Simulation summary

crystal & case & theory & remark & result \\
\hline
amorphous InGaZnO4 with 6.9 OH per nm² & surface In atom (bonded to 4 O, and to 2 F of the adsorbate; 1.3 Å below the adsorbate-free surface's top heavy atom) beside intact adsorbed MoF6, coverage 0.86 per nm² & PBEsol ΔSCF on r²SCAN+rVV10 geometries & its lab check passed, but had no case like this; one small patch, and a learned potential made the glass; the surface is metastable, as it has a lower form; its calibration, in a metal, may not carry over; at best metastable, as a reacted form is lower; a bond of the surface opens & core-level In 3d5/2 binding energy (from the vacuum level of the adsorbate-free surface, calibrated to one measured line) 449.52 eV \\
fluorinated bixbyite In2O3(111), with 3.4 bridging F per nm² & surface In atom (bonded to 5 O and F; 1.3 Å below the surface's top heavy atom; one of 3 alike) & HSE06 ΔSCF on r²SCAN+rVV10 geometries & its lab check passed, but had no case like this; its calibration, in a metal, may not carry over & core-level In 3d5/2 binding energy (from the vacuum level, calibrated to one measured line) 450.13 eV \\